First-principles data

formula  system  functional  remark  result
zinc at the Σ5 (310)[001] symmetric tilt grain boundary in bcc tungsten  one solute atom per 0.79 nm²  RPBE  only its sign in r2SCAN was checked against measurements  Rice-Wang change in work of separation per solute atom, solute at its most stable site on either fracture surface (negative if embrittling) -1.88 eV
Sn replacing W at the (112)[1-10] STGB in C11b WSi2  one solute atom per 0.82 nm²  r²SCAN  not checked against measurements  Rice-Wang change in work of separation per solute atom, solute at its most stable site on either fracture surface (negative if embrittling) -3.29 eV; change in work of separation per unit area (solute at its most stable site on either fracture surface) -0.64 J m⁻²; free surface segregation energy E_seg (bulk WSi2 substitutional reference, solute in its lowest-energy site on either fracture surface, exothermic negative) -5.85 eV
Pt at the coincidence interface of Mo(110) with Ti-terminated TiN(111)  one solute atom per 0.98 nm², matched at 14:13 surface cells, rotated by 0.8°, TiN strained by 0.2% and -2.7%  RPBE  the same calculation in r2SCAN missed its lab check; an idealized interface, with no sites tried inside the TiN  Rice-Wang ΔW_sep per solute, solute retained on the cleaved TiN surface (< 0 embrittling) -0.66 eV
interstitial Al at the Σ5 (210)[001] symmetric tilt grain boundary in rock-salt TiN  one solute atom per 0.80 nm²  RPBE  not checked against measurements  Rice-Wang change in work of separation per solute atom, solute at its most stable site on either fracture surface (negative if embrittling) -1.01 eV
Co segregant at the N-terminated Mo(110)/WC-type TaN(0001) coincidence interface  one solute atom per 1.05 nm², matched at 15:14 surface cells, rotated by 0.4°, TaN strained by 1.4% and -0.7%  RPBE  the same calculation in r2SCAN missed its lab check; an idealized interface, with no sites tried inside the TaN; the fracture surfaces are metastable  Rice-Wang ΔW_sep per solute, solute retained on the cleaved TaN surface (< 0 embrittling) -0.25 eV
Mg-segregated Ru(0001)/3C-SiC(111) coincidence interface, Si-terminated  one solute atom per 0.76 nm², matched at 4:3 surface cells, rotated by 30°, SiC strained by 1.4% and 1.4%  RPBE  the same calculation in r2SCAN missed its lab check; an idealized interface, with no sites tried inside the SiC; includes a transfer of charge that parted faces wouldn't have  Rice-Wang ΔW_sep per solute, solute retained on the cleaved SiC surface (< 0 embrittling) -0.81 eV
Ru substituting for Si at the (101) twin boundary in C54 TiSi2  one solute atom per 0.80 nm², with a the shortest axis and c the longest  r²SCAN  not checked against measurements; the host has moments that may be an artifact  Rice-Wang change in work of separation per solute atom, solute at its most stable site on either fracture surface (negative if embrittling) -0.57 eV; change in work of separation per unit area (solute at its most stable site on either fracture surface) -0.11 J m⁻²; free surface segregation energy E_seg (bulk TiSi2 substitutional reference, solute in its lowest-energy site on either fracture surface, exothermic negative) -1.67 eV
Mo at the Rh(111)‖3C-SiC(111) coincidence interface, SiC being Si-terminated  one solute atom per 0.75 nm², matched at 4:3 surface cells, rotated by 30°, SiC strained by 0.7% and 0.7%  RPBE  the same calculation in r2SCAN missed its lab check; an idealized interface, with no sites tried inside the SiC; the conductor would break within itself first  Rice-Wang change in work of separation per solute atom, solute on the Rh fracture surface (negative if embrittling) -0.25 eV
interstitial C at the coincidence interface of B20 CoSi(001) with TiN(001)  one solute atom per 0.77 nm², matched at 4:9 surface cells, rotated by 0°, TiN strained by -2.4% and -2.4%  RPBE  the same calculation in r2SCAN missed its lab check; an idealized interface, with no sites tried inside the TiN; the interface was relaxed in a higher electronic state; the host has moments that may be an artifact  Rice-Wang ΔW_sep per solute, solute retained on the cleaved CoSi surface (< 0 embrittling) 0.35 eV
substitutional S on an Mo site at the coincidence interface between tetragonal MoSi2(110) and Ru(0001)  one solute atom per 1.24 nm², matched at 7:19 surface cells, rotated by 4.2°, Ru strained by 1.6% and 1.3%  RPBE  the same calculation in r2SCAN missed its lab check; an idealized interface, with no sites tried inside the Ru; the conductor would break within itself first  Rice-Wang change in work of separation per solute atom, solute on the Ru fracture surface (negative if embrittling) -3.49 eV
F at the coincidence interface of Ru(0001) with N-terminated TiN(111)  one solute atom per 1.01 nm², matched at 16:13 surface cells, rotated by 13.9°, TiN strained by 0.3% and 0.3%  r²SCAN  this method missed its lab check; an idealized interface, with no sites tried inside the TiN  Rice-Wang change in work of separation per solute atom, solute on the Ru fracture surface (negative if embrittling) -2.65 eV; change in ideal work of separation per area, solute remaining on the Ru surface -0.42 J m⁻²
Ru on the Al site at the CSL interface between Al-terminated θ-CuAl2(001) and O-terminated α-quartz SiO2(0001)  one solute atom per 1.08 nm², matched at 3:5 surface cells, rotated by 15°, SiO2 strained by 3.5% and -0.4%  PBEsol  the same calculation in r2SCAN missed its lab check; an idealized interface, with no sites tried inside the SiO2; the partner has distorted; a lower, rearranged form isn't counted; may depend strongly on the coverage; the conductor would break within itself first; the fracture surfaces are metastable; the bare oxygen-rich face may have a lower form  Rice-Wang ΔW_sep per solute, solute retained on the cleaved CuAl2 surface (< 0 embrittling) 0.26 eV